DFT results

* amorphous InGaZnO4 of low density (4.75 g/cm³), O atom (bonded to 2 In, 1 Ga and 1 Zn; 2.77 Å from the defect) at an O vacancy holding two H (charge +2; as one H on metal and a hydroxyl; the missing O was bonded to 1 In and 3 Zn; nearest metals Zn at 1.9 Å, In at 1.9 Å, Zn at 2.0 Å, Zn at 3.1 Å and Zn at 3.2 Å): HSE06 on r2SCAN geometries (remark: such values missed their lab check; a learned potential made the glass) ¹⁷O quadrupolar coupling constant C_Q 3.71 MHz
* α-cristobalite SiO2(101) with 4.9 Q3 silanols (single Si-OH) per nm², reaction O-Si(SiCl3)Cl2* + H → O-Si(SiCl3)Cl* + HCl (ligand's removal by a hydrogen atom; following O-H* + Si2Cl6 → O-Si(SiCl3)Cl2* + HCl; the grafted Si is bonded to one O of the surface; SiCl3 = trichlorosilyl), 1.63 nm² cell: r2SCAN+rVV10 Bader charge of the reacting Si atom at the transition state 2.06 e, Bader charge of the reacting Cl atom at the transition state -0.52 e, Bader charge of the reacting H atom at the transition state 0.11 e